3C-SiC was studied in DFT-PBEsol, where its G_Hill equals 187.1 GPa, its aggregate Young's modulus Y (VRH) equals 437.8 GPa, its E − E(P63mc) equals 1.37 meV/atom, its Poisson's ratio (Voigt–Reuss–Hill average) equals 0.170 and its Vickers hardness H_V from an empirical formula equals 28.25 GPa. Experiment gives it a shear modulus of 168 GPa (β, ZnS type), a Young's modulus of 400 GPa (β, ceramic), a Poisson's ratio of 0.14 (3C (β)) and a microindentation hardness of 25.5 GPa (β).
Within DFT-PBEsol, orthorhombic Ga2Al2As3Bi in Fmm2 is found to have a G_Hill of 35.15 GPa, an aggregate Young's modulus Y (VRH) of 88.66 GPa, a Poisson's ratio (Voigt–Reuss–Hill average) of 0.261, a longitudinal sound velocity v_l (polycrystalline) of 4.546 km/s and a S-wave velocity of the polycrystalline material of 2.585 km/s.